Au<sub>5</sub>Ag (Cmmm) by hybrid DFT (HSE06) → N(E) within ~0.2 eV of E<sub>F</sub> 0.225 states/eV per atom
Sc<sub>3</sub>Al (Pm-3m) by TPSS → N(E) within ~0.2 eV of E<sub>F</sub> 1.419 states/eV per atom, mean Fermi velocity ⟨v<sub>F</sub>⟩ 2.301 10⁵ m/s
AgSbSe (C2/m), at the lattice parameters of AgSbTe by WC → N(E) within ~0.2 eV of E<sub>F</sub> 0.201 states/eV per atom
Ca<sub>2</sub>CdNSb (P4/mmm) by SCAN → N(E) within ~0.2 eV of E<sub>F</sub> 0.101 states/eV per atom
La<sub>4</sub>AsPI<sub>4</sub> (C2/m), at the lattice parameters of La<sub>4</sub>AsPBr<sub>4</sub> by HSE06+D3(BJ) → N(E) within ~0.2 eV of E<sub>F</sub> 0.263 states/eV per atom
Au<sub>2</sub>GeSTe<sub>2</sub> (P3m1) by DFT (PBEsol) → N(E) within ~0.2 eV of E<sub>F</sub> 0.462 states/eV per atom
HfV3P2 (I4mm) by LAK → N(E) within ~0.2 eV of E<sub>F</sub> 0.677 states/eV per atom
Zr<sub>3</sub>PtCu<sub>2</sub>Al<sub>3</sub> (P-62m) by MS2 → N(E) within ~0.2 eV of E<sub>F</sub> 0.487 states/eV per atom